unpassivated Ge(100) p(2×2) surface with buckled dimers, reaction SiCl3* → SiCl2* + Cl* (further dissociation; following Si2Cl6 → SiCl3* + SiCl3*; the grafted Si is bonded to one Ge of the surface; SiCl3 = trichlorosilyl), A = 1.28 nm² per surface cell | r²SCAN+rVV10 (remark: the saddle may be that of another motion) | Cl-Ge distance at the transition state (a bond that the reaction forms) 2.22 Å | Si-Ge distance at the transition state (a bond that the reaction forms) 3.91 Å | Si-Cl distance at the transition state (a bond that the reaction breaks) 4.20 Å | lower bound on the transition state's imaginary frequency 28 cm-1